formula; symmetry; case; method; remark; result
LaO (lanthanum oxide); I-43m; -; SOGGA; -; volume 25.1 Å³ per atom
Zn₄Te₃Se; Amm2; -; LDA; doubtful: it includes the strain energy of another functional's geometry; formation energy -0.36 eV per atom
V₂Zn₅Pt intermetallic; C222; -; v2-sregTM; -; "density of states within about 0.2 eV of the Fermi level 0.630 states/eV per atom; spin polarisation near the Fermi level 32.87 %; largest spin moment on one atom 1.459 μB"
Pb2Ge2STe3; R3m; +3.6% biaxial strain in the (0001) plane; r2SCAN; without LO-TO splitting; highest zone-center phonon frequency 189 cm⁻¹
Mg₂Zn₃O₅ (magnesium zinc oxide); I4/mmm; +1% biaxial strain in the (001) plane; PBEsol; -; "lowest optical phonon at the zone centre (negative if imaginary) 100.4 cm⁻¹; mean lattice thermal conductivity at 300 K 10.86 W/(m K); lattice thermal conductivity across the c axis at 300 K 11.57 W/(m K); mean lattice thermal conductivity at 300 K with a single isotope of each element 10.98 W/(m K)"
AgCaAsS₄; I-4; -; r2SCAN; -; static dielectric constant 8.0
Sr₂Cu₂InSi (strontium copper indium silicide); P4mm; -; WC; -; density of states within about 0.2 eV of the Fermi level 0.522 states/eV per atom
Ba₆Sr₂MgCa₃ intermetallic; Imm2; +1.5% uniaxial strain along [100]; r²SCAN+SOC; -; computed band gap 0.00 eV